First-principles data

1. zircon-type BNbO4, neutral native O interstitial, supercell size: 36 atoms: DFT (PBEsol) calculated widest gap near the Fermi level 2.617 eV, calculated gap between filled and empty levels 2.617 eV
2. ordered CrAs0.5Sb0.5 (11-20) surface (P-6m2), 7.6 Å slab: BLYP (remark: doubtful: it includes the strain energy of another functional's geometry) surface energy 0.66 J/m²
3. BaSi (001) surface (Cmcm), 22.5 Å slab: DFT (PBEsol) work function 2.46 eV
4. Fe3Ni2 (100) surface (C2/m), 17.0 Å slab: DFT (PBEsol) surface energy 2.47 J/m²
5. rock-salt TlCl (Fm-3m), neutral interstitial Cu, supercell size: 32 atoms: DFT (PBEsol) largest shift of a host atom 0.421 Å
6. Sn2Si2CGe3 (Pm): PET-OMat-S (machine-learned potential) formation energy 0.24 eV per atom
7. antifluorite Li2O (111) surface, 10.7 Å slab: DFT (PBEsol) ionization potential 3.98 eV
8. ordered Sn0.5Ge0.5O2 (100) surface (Pmn21), 4.6 Å slab: PBEsol+D3(BJ) (remark: doubtful: it includes the strain energy of another functional's geometry) surface energy 2.16 J/m²
9. RbMnSb (P4/nmm), Mg-for-Mn substitution, biaxially strained by -1.5% in the ordered crystal's own (001) plane, 1 out of 8: PET-OMat-S (machine-learned potential) substitution energy -1.31 eV
10. FeCo2Ni3 (P4mm), (110) surface, 3.5 Å film: DFT (PBEsol) density of states within about 0.2 eV of the Fermi level 1.376 states/eV per atom, spin polarisation near the Fermi level -72.69 %, largest spin moment on one atom 2.898 μB
11. ZrPtSe4 (P2/m), ultrathin sheet, number of layers: 1: PBE+D3(BJ) formation energy -0.64 eV per atom
12. CV2 (Pbcn), (010) surface, 5.7 Å film: DFT (PBE) surface energy 3.35 J/m²
13. ordered Hf0.25Zr0.75 (P63/mmc): PET-MAD-S 1.6 (machine-learned potential) formation energy -0.01 eV per atom
14. V2O5 (010) surface (Pmmn), 17.4 Å slab: DFT (r2SCAN) (remark: doubtful: it includes the strain energy of another functional's geometry) surface energy 0.61 J/m²
15. ordered Hg0.5Zn0.5Te (11-20) surface (P3m1), 6.8 Å slab: DFT (PBE) electron affinity 3.91 eV
16. Mo2WO9 (P-3m1): DFT (PBEsol) density 5.276 g/cm³, mean distance to the nearest neighbour 1.895 Å, lattice constant a 5.363 Å, lattice constant c 6.566 Å, mean distance from W to its 6 nearest neighbours 1.900 Å, mean distance from Mo to its 6 nearest neighbours 1.894 Å
17. Pt (111) surface, 15.9 Å slab: DFT (PBEsol) mean distance to the nearest neighbour 2.762 Å, distance between the film's outermost nuclei 13.55 Å, shortest distance between two atoms 2.759 Å
18. La3Mg (Pm-3m), (111) surface, 14.5 Å film: optB88-vdW calculated band gap 0.00 eV
19. β-TeO3 (11-20) surface, 10.1 Å slab: DFT (PBE) surface energy 1.00 J/m²
20. Al6PAs5 (Cm), neutral vacancy on the As sublattice (site 3 of 5), vs. pure elements, 24 atoms/cell: DFT (r2SCAN) (remark: doubtful: it includes the strain energy of another functional's geometry) formation energy 4.23 eV
21. ordered Mg0.25Cd0.25Zn0.5Se0.5S0.5 (Cm): DFT (PBEsol) mean distance from Se to its 4 nearest neighbours 2.497 Å, mean distance from S to its 4 nearest neighbours 2.429 Å
22. ZrTi2N3 (Immm): DFT (PBEsol) (remark: doubtful: it includes the strain energy of another functional's geometry) formation energy -1.89 eV per atom
23. ordered Mg0.25Cd0.25Hg0.25Zn0.25Te (I-4), neutral vacancy on the Cd sublattice, vs. pure elements, 32 atoms/cell: DFT-LDA (remark: doubtful) formation energy 2.29 eV
24. Zr3CN2 (10-10) surface (P-3m1), 5.6 Å slab: DFT (PBE) density of states within about 0.2 eV of the Fermi level 0.503 states/eV per atom